First-principles data

Crystal, Symmetry, Case, Method, Result
wurtzite AlN, P6_3mc, "Hf_Al-B_Al, charge 0, spin 1/2, about C1 symmetry, nucleus: B with 4 N at 1.58 to 1.71 Å, part of the defect, 3.16 Å from the atom with the most spin", HSE06, quadrupole coupling eQVzz/h of ¹¹B -0.61 MHz; field-gradient asymmetry η 0.88; net spin on the atom (in its Voronoi cell) 0.030 electrons; net s spin on the atom (in its PAW sphere) 0.011 electrons; net p spin on the atom (in its PAW sphere) 0.018 electrons
BN, F-43m, "vanadium (V, which isn't a vacancy) on B's site, charge 0, spin 1, about Td symmetry, nucleus: B with 4 N at 1.55 to 1.57 Å, 4.44 Å from the atom with the most spin, mean of 12 alike", HSE06, quadrupole coupling eQVzz/h of ¹¹B -0.10 MHz; net spin on the atom (in its Voronoi cell) 0.000 electrons